First-principles data

Within PET-OMat-S (machine-learned potential), tetragonal InMg4Pd3 (P4/mmm) (remark: doubtful: it relaxed to a cell whose proportions differ from the given one's by over 8%) is found to have a ΔH_f of -0.56 eV per atom. Within DFT-r2SCAN, SrCdS2O8 (R-3) is found to have a ρ_calc of 4.325 g/cm³, a mean nearest-neighbour distance of 1.656 angstrom, a lattice parameter a of 4.913 angstrom, a lattice parameter c of 21.60 angstrom and a mean distance between the cadmium site and the 6 closest atoms of 2.309 angstrom.